Calculated properties

[PBEsol] Ni6InPdSn3Sb (space group Pmm2): incompressibility = 135 GPa
[EAM (force field)] Co₅Pd₃ (space group I4/mmm): incompressibility = 183 GPa
[CHGNet 0.3.0 (machine-learned potential)] BaVRuO₆ (space group P312) (remark: not the ground state): incompressibility = 71 GPa
[MACE-MPA-0 (machine-learned potential)] MnCu₃Te₄ (space group P4̄3m): incompressibility = 23 GPa
[MACE-MPA-0 (machine-learned potential)] Ti₅RuFe₄ (space group P4/mmm): incompressibility = 184 GPa
[rigid-ion Morse (force field)] BaSr5O6 (space group C2/m): incompressibility = 72 GPa
[SevenNet-0 (machine-learned potential)] ordered TiIn₀.₈Ga₀.₂ (space group P4/mmm): incompressibility = 102 GPa
[MACE-MPA-0 (machine-learned potential)] WRh5 (space group P-62m): incompressibility = 293 GPa
[PET-OMat-S (machine-learned potential)] MgHfSb (space group Fmmm): incompressibility = 72 GPa
[MACE-MPA-0 (machine-learned potential)] Ta2Ni3 (space group P4/nmm): incompressibility = 178 GPa
[PET-OMAD-S (machine-learned potential)] Sc2InN (space group Cmcm): incompressibility = 101 GPa
[SG4] Ba₂Sr₂S₃O (space group I4/mmm): incompressibility = 52 GPa
[PBEsol] La₂PbSnO₆ (space group R3): incompressibility = 97 GPa
[r2SCAN] Sc₂Ir₆B (space group Fm3̄m): incompressibility = 269 GPa
[PET-MAD-S 1.6 (machine-learned potential)] BaCrO₄ (space group Cmcm): incompressibility = 45 GPa; vs lab value: BaCrO4 (Pnma): bulk modulus 53 GPa
[PET-OMat-S (machine-learned potential)] La2YB6 (space group R-3m): incompressibility = 115 GPa